rev-vdW-DF2 run on the reaction Si3H8* → SiH3SiH2* + SiH3* on Co/Si-terminated CoSi(100) precovered with 3.4 CO per nm², 1.17 nm² cell (remark: not checked against measurements; it may split as it lands) finished: reaction energy for separately adsorbed reactants and products = -1.59 eV
LAK on r²SCAN geometries run on amorphous 1:3:6 indium-gallium-zinc oxide, Ga atom (with a share of the trapped electrons; neighbours O at 1.86, 1.87 and 1.96 Å; nearest metal Zn at 2.46 Å; 1.39 Å from the defect) at an O vacancy (charge 0; the missing O was bonded to 1 Ga and 3 Zn; nearest metals Ga at 1.4 Å, Zn at 1.7 Å, Zn at 1.8 Å, Zn at 2.5 Å and Zn at 3.5 Å) (remark: such values missed their lab check; a learned potential made the glass) finished: ⁷¹Ga NMR quadrupolar coupling parameter C_Q = -19.3 MHz, ηQ = 0.65
r2SCAN run on ordered Hf0.5Zr0.5O2 (Pc, No. 7), C_O center, on the O site with 2 Hf + 2 Zr neighbours at a mean 2.19 Å, net spin 1 μB at charge +5 and 0 μB at charge +4 (remark: it has rearranged away from the named sites; one charge is never the lowest (negative U); an unsure charge correction; a lower structure may be missing; such values missed their lab check) finished: free-to-bound emission linewidth at 0 K (electron capture in charge state +5) = 0.61 eV
ωB97M-V/SMD//B3LYP-D4 run on the aqueous oxidation of the Si-Si bond of Si(SiH3)3-SiH3 (a cluster model of silicon) by ClO⁻, 3 further explicit waters, etchant at 1 mol/L, multistep oxidation (remark: this method missed its lab check; only the oxidant's O transfer was searched, and its Cl transfer may be much faster) finished: gas-phase electronic contribution to the activation free energy at 25 °C = -76.1 kJ mol⁻¹, implicit-solvent correction to the activation free energy at 25 °C = 58.6 kJ mol⁻¹, zero-point energy contribution to the Gibbs free energy of activation at 25 °C = 10.6 kJ mol⁻¹, ΔH_therm contribution to ΔG‡(25 °C) = -2.9 kJ mol⁻¹, entropy correction (-TΔS) to the Gibbs activation energy at 25 °C = 63.5 kJ mol⁻¹
BEEF-vdW on rescaled rev-vdW-DF2 geometries run on subsurface O interstitial in N-terminated ε-TaN(10-11), the most weakly bound atom of an adsorbed layer of 4.8 O atoms/nm² (4 per cell), with the others left on the surface, most stable site 2.15 to 4.3 Å deep (remark: the same calculation in rev-vdW-DF2 missed its lab check on pure metals) finished: ΔE relative to on-surface O = 1.25 eV
harmonic transition-state theory on optB88-vdW//rev-vdW-DF2 run on reaction Ru(chd)(CO)3* → Ru(CO)3* + chd* on Ru(10-15) precovered with 5.9 CO per nm², 1.69 nm² cell, chd: 1,3-cyclohexadiene (remark: the same calculation in rev-vdW-DF2 missed its lab check on clean surfaces' barriers; the barrier may be far too high, as the path may not begin at the reactant's lowest pose; any barrier to entering the layer is left out; may be too fast, as any rise to the separated fragments isn't counted; DFT didn't follow the whole path) finished: common logarithm of the reaction probability per surface collision from the gas phase at 300 °C, layer blocking not included = 0.0
r2SCAN run on amorphous 1:3:2 indium-gallium-zinc oxide, Zn atom (bonded to 4 O; to 3 O without the defect; 3.36 Å from the defect) at interstitial H (charge +1; as a hydroxyl; nearest metals Ga at 2.4 Å, Zn at 2.6 Å, Ga at 2.7 Å, Ga at 2.9 Å and Zn at 3.0 Å) (remark: such values missed their lab check; a learned potential made the glass) finished: QCC C_Q for Zn-67 = -36.1 MHz, ηQ = 0.37
rev-vdW-DF2//r²SCAN+rVV10 run on clean rutile GeO2(110) surface, reaction Ge* + TiCl4(g) → [1 Ti in Ge's place]* + GeCl4(g) at a top Ge atom (originally bonded to 5 O), 1.43 nm² cell (remark: not checked against measurements; sensitive to the slab's thickness) finished: ΔE_conv = -0.51 eV